PET-OMAD-S (machine-learned potential) predicts that trigonal Mg3ZnSe4 (magnesium zinc selenide) (space group P3m1, #156) has a heat of formation of -1.07 eV atom⁻¹.
DFT-PBE gives monoclinic Au3In2Sb (gold indium antimonide) (space group C2/m, #12) (remark: doubtful: it includes the strain energy of another functional's geometry) a heat of formation of 0.00 eV atom⁻¹.